Calculated properties

DFT (PBE) run on Na3POS3 (Cmc21) finished: theoretical electronic band gap = 2.78 eV
DD-r2SCANH with spin-orbit coupling run on NaCuTe (P4/nmm) finished: theoretical electronic band gap = 1.81 eV
hybrid DFT (HSE06) run on lithium vanadium iodide (LiVI3) (R3c, no. 161) finished: theoretical electronic band gap = 3.17 eV
r2SCAN0 run on potassium zinc beryllium fluoride (KZnBe3F9) (P-6c2, no. 188) finished: theoretical electronic band gap = 10.04 eV
DFT (r2SCAN) run on hafnium osmium boride (HfOs2B) (Pnma, no. 62) finished: theoretical electronic band gap = 0.00 eV
optB86b-vdW run on AuTe2Br (Cmcm, no. 63) finished: theoretical electronic band gap = 0.00 eV
hybrid DFT (HSE06) run on Ca2TiGeO6 (P4/m, no. 83) finished: theoretical electronic band gap = 4.15 eV
r2SCAN+rVV10 run on GePN3 (Pna21) finished: theoretical electronic band gap = 4.44 eV
hybrid DFT (HSE06) run on Ag2BiTeI3 (Pm, no. 6) finished: theoretical electronic band gap = 2.08 eV
DFT (r2SCAN) run on radium gold silicide (RaAu2Si2) (I4/mmm, no. 139) finished: theoretical electronic band gap = 0.00 eV
hybrid DFT (HSE06) run on Li2MgSiO4 (I-4, no. 82) finished: theoretical electronic band gap = 6.82 eV
hybrid DFT (HSE06) run on thallium iron selenide (TlFeSe2) (C2/m, no. 12) finished: theoretical electronic band gap = 1.67 eV [measured: band gap = 0.68 eV (electrical conductivity vs temperature)]
hybrid DFT (HSE06) run on LaBiOTe2 (R-3m, no. 166) finished: theoretical electronic band gap = 1.70 eV
hybrid DFT (HSE06) run on thallium gold sulfide (TlAu3S2) (P-3m1, no. 164) finished: theoretical electronic band gap = 1.67 eV
hybrid DFT (HSE06) run on beta-HfNBr finished: theoretical electronic band gap = 2.95 eV
DFT (r2SCAN) run on thorium manganese rhodium phosphide (ThMnRhP2) (P42/mmc, no. 131) finished: theoretical electronic band gap = 0.00 eV